DFT results

Formula & Case & Functional & Remark & Result \\
\hline
the gas-phase reaction Nb(OtBu)5 + NH3 → Nb(NH2)(OtBu)4 + tBuOH & - & transition-state theory on ωB97M-V//PBE0-D3(BJ) & not checked against measurements; the saddle lies below the separated products; the barrier from the reactants' complex may be much higher & log10 k$_{eff}$ (s⁻¹) per molecule at 100 Pa co-reactant pressure and 200 °C -0.9; log10 k$_{eff}$ (s⁻¹) per molecule at 100 Pa co-reactant pressure and 300 °C -0.5; log10 k$_{eff}$ (s⁻¹) per molecule at 100 Pa co-reactant pressure and 400 °C -0.2 \\
elementary step CHNH* + * → CH* + NH* on Si-terminated TiSi$_{2}$(111) in the C54 phase & - & optB88-vdW//rev-vdW-DF2 & the same calculation in rev-vdW-DF2 missed its lab check; the surface itself rearranges & E$_{TS}$ − E$_{IS}$, with the adsorbed reactant as initial state 1.04 eV \\
Si-doped polar orthorhombic (Pca2_1) Hf$_{0.5}$Zr$_{0.5}$O$_{2}$ with Si on 3.12% of the cation sites and uncompensated vacancies on 1.56% of the O sites & stress-free, one quasi-random Zr16Hf15SiO63 cell, uniform polarization reversal through the tetragonal structure & r2SCAN+rVV10 & not checked against measurements & transition-state energy for polarization switching, relative to the initial polar state 39.0 meV per formula unit; energy of the switched state relative to the initial state, with the dopant sites unchanged 13.7 meV per formula unit; spontaneous polarisation along c, taken as half the switched charge 49.5 μC/cm² \\
H interstitial near the nitrided SiO$_{2}$/4H-SiC interface on the polar faces & 3.5 Å into the amorphous SiO2 from interface 1, the Si face, (0001), of 4H-SiC against nitrided SiO2, bonded to 1 O at charge +1, bonded to 1 Si at charge -1 & TASK & one site in one model; shallow levels aren't counted; its depth differs with its charge & trap charge state in equilibrium with E$_{F}$ at E$_{v}$ of 4H-SiC 1 e; lowest-formation-energy charge state at the 4H-SiC conduction band minimum -1 e \\